Compound	Case	Functional	Remark	Initial-state chemical shift of the O 1s binding energy from its mean in the defect-free film [eV]	Initial-state contribution to the O 1s binding energy shift, referenced to the same atom with no defect present [eV]
amorphous InGaZnO4 generated with a cooling rate of 270 K/ps	O atom (bonded to 1 Ga and 2 Zn; 3.01 Å from the defect) at an O vacancy holding one H (charge -1; as H on metal; the missing O was bonded to 2 In and 2 Ga; nearest metals Ga at 2.1 Å, In at 2.4 Å, Ga at 2.4 Å, In at 2.8 Å and In at 3.2 Å)	r²SCAN	not checked against measurements; a learned potential made the glass; it may ionize in a larger cell; metals trap two of the electrons, and in HSE06 such forms are almost never as stable as charge +1; includes a lasting rearrangement of the glass; without the cell's charged background, about 0.2 eV higher per unit of positive charge; with the core hole its sign may differ	-0.98	-0.51